amorphous InGaO_x (In/Ga = 3/1), In atom (bonded to 6 O at 2.12 to 2.30 Å), pristine, quenched model 4 by r²SCAN (remark: such values missed their lab check, which had only other elements; a learned potential made the glass) => ¹¹⁵In C_Q 157 MHz, quadrupole asymmetry parameter η 0.72
amorphous-phase InGaZnO$_4$, In atom (bonded to 5 O at 2.09 to 2.22 Å), pristine, quenched model 4 by r2SCAN with semicore states (remark: such values missed their lab check, which had only other elements; a learned potential made the glass; the sign means little, as η is near 1) => ¹¹⁵In C_Q -131 MHz
amorphous InZnO_x (In/Zn = 5/1), In atom (bonded to 6 O and 1 H; to 6 O without the defect; 2.02 Å from the defect) at interstitial H (charge -1; as H on metal; nearest metals In at 1.9 Å, In at 2.0 Å, In at 2.2 Å, In at 3.2 Å and Zn at 3.3 Å) by r²SCAN (remark: such values missed their lab check, which had only other elements; a learned potential made the glass; usually not the lowest form at this charge) => ¹¹⁵In C_Q -91 MHz, quadrupole asymmetry parameter η 0.81
amorphous InZnO_x (In/Zn = 1/3), In atom (bonded to 6 O; 2.28 Å from the defect) at an O vacancy holding one H (charge -1; as H on metal; the missing O was bonded to 2 In and 2 Zn; nearest metals Zn at 1.8 Å, In at 2.0 Å, In at 2.3 Å, Zn at 2.4 Å and Zn at 3.3 Å) by LAK on r2SCAN geometries (remark: such values missed their lab check, which had only other elements; a learned potential made the glass; it may ionize in a larger cell; metals trap two of the electrons, and in HSE06 such forms are almost never as stable as charge +1) => ¹¹⁵In C_Q 209 MHz
amorphous InZnO_x (In/Zn = 1/1), In atom (with a share of the trapped electrons; neighbours O at 2.18, 2.21, 2.27, 2.35 and 2.41 Å; nearest metal Zn at 2.71 Å; 2.0 Å from the defect) at an O vacancy (charge 0; the missing O was bonded to 2 In and 3 Zn; nearest metals Zn at 1.7 Å, In at 2.0 Å, Zn at 2.2 Å, Zn at 2.6 Å and In at 2.6 Å) by LAK on r2SCAN geometries (remark: such values missed their lab check, which had only other elements; a learned potential made the glass; the sign means little, as η is near 1) => ¹¹⁵In C_Q 215 MHz, quadrupole asymmetry parameter η 0.93
amorphous oxide with a metal composition of In:Ga:Zn = 5:1:3, In atom (bonded to 6 O at 2.05 to 2.46 Å), pristine, quenched model 4 by HSE06 on r2SCAN geometries (remark: such values missed their lab check, which had only other elements; a learned potential made the glass) => ¹¹⁵In C_Q 172 MHz
amorphous oxide with a metal composition of In:Ga:Zn = 5:1:6, In atom (bonded to 5 O; 2.95 Å from the defect) at interstitial H (charge -1; as H on metal; nearest metals Zn at 1.7 Å, Zn at 1.8 Å, In at 2.6 Å, In at 2.9 Å and Ga at 3.0 Å) by HSE06 on r2SCAN geometries (remark: such values missed their lab check, which had only other elements; a learned potential made the glass; usually not the lowest form at this charge) => ¹¹⁵In C_Q 347 MHz
amorphous oxide with a metal composition of In:Ga:Zn = 2:1:1, In atom (bonded to 5 O; to 6 O without the defect; 2.45 Å from the defect) at an O vacancy (charge +2; the missing O was bonded to 2 In and 1 Ga; nearest metals In at 2.3 Å, Ga at 2.4 Å, In at 2.4 Å, In at 2.7 Å and Ga at 3.5 Å) by HSE06 on r2SCAN geometries (remark: such values missed their lab check, which had only other elements; a learned potential made the glass; includes a lasting rearrangement of the glass) => ¹¹⁵In C_Q 128 MHz
amorphous In-Ga-Zn oxide (In:Ga:Zn = 10:1:1), In atom (bonded to 5 O at 2.05 to 2.17 Å), defect-free, quenched sample 3 by r2SCAN with semicore states (remark: such values missed their lab check, which had only other elements; a learned potential made the glass) => ¹¹⁵In C_Q 316 MHz
amorphous oxide with a metal composition of In:Ga:Zn = 1:1:4, In atom (bonded to 6 O; 2.57 Å from the defect) at interstitial H (charge +1; as a hydroxyl; nearest metals Zn at 2.3 Å, Zn at 2.5 Å, Zn at 2.5 Å, In at 2.6 Å and Ga at 2.7 Å) by r²SCAN (remark: such values missed their lab check, which had only other elements; a learned potential made the glass) => ¹¹⁵In C_Q -195 MHz, quadrupole asymmetry parameter η 0.87
amorphous InZnO_x (In/Zn = 1/2), In atom (bonded to 6 O; 2.79 Å from the defect) at interstitial H (charge +1; as a hydroxyl; nearest metals Zn at 2.4 Å, Zn at 2.6 Å, Zn at 2.6 Å, In at 2.7 Å and Zn at 2.8 Å) by LAK on r2SCAN geometries (remark: such values missed their lab check, which had only other elements; a learned potential made the glass) => ¹¹⁵In C_Q -302 MHz
amorphous oxide with a metal composition of In:Ga:Zn = 4:1:1, In atom (bonded to 4 O; 3.31 Å from the defect) at an O vacancy holding one H (charge +1; as H on metal; the missing O was bonded to 4 In; nearest metals In at 2.0 Å, In at 2.3 Å, In at 2.6 Å, In at 2.6 Å and In at 3.5 Å) by HSE06 on r2SCAN geometries (remark: such values missed their lab check, which had only other elements; a learned potential made the glass) => ¹¹⁵In C_Q -162 MHz